Calculated properties

DFT (r2SCAN) predicts that As1 Nb1 P1 Ta1 (space group #25) has a volume of 17 Å³ per atom.